Calculations on the intermediate in the aqueous cleavage of the Mo-O bond of MoO2(OH)-OMoO2OH (a cluster model of MoO3) by Cl⁻ (3 further explicit waters, etchant at 1 mol/L, a path on which the metal first binds the new group; at this point: with the bond whole and a new group other than water on the metal) with B3LYP-D4/C-PCM yield a Mo-O distance (bond to the leaving group) of 1.893 Å, a Mo-Cl distance (new bond) of 2.499 Å and an angle between the new bond and the bond to the leaving group of 161 degrees. Calculations on a surface Rh atom (bonded to 9 Rh, and to Cl of the adsorbate; level with the adsorbate-free surface's top heavy atom; one of 6 alike) beside reacted Si2Cl6 (split into 2 × Cl2Si (on Rh) and 2 × Cl (on Rh)) on clean (111) surface of rhodium (adsorption density 1.01 nm⁻²) with r²SCAN on r²SCAN+rVV10 geometries (remark: other products may be lower) yield a Bader charge of Rh (ground state) of 0.09 e, a Bader charge of Rh (with the core hole, counting its charge) of -0.04 e and a range of the initial-state Rh 3d5/2 shifts over the like atoms (highest less lowest) of 0.14 eV. Calculations on the gas-phase reaction BH3 + NH3 → BH2(NH2) + H2 with ωB97M-V//PBE0-D3(BJ) (remark: not checked against measurements) yield a reaction enthalpy at 298 K of -139.0 kJ/mol, a Gibbs energy of reaction at 298 K and 1 bar of -132 kJ/mol, a Gibbs energy of reaction at 500 K and 1 bar of -128 kJ/mol and a Gibbs energy of reaction at 700 K and 1 bar of -125 kJ/mol. With ωB97M-V//ωB97X-D3(BJ), we obtain for the Cl-loss channel forming CH⁻ in DEA to gaseous CHCl (remark: not checked against measurements; a ground state's spin is unsure) a thermochemical threshold energy at 0 K of 2.86 eV.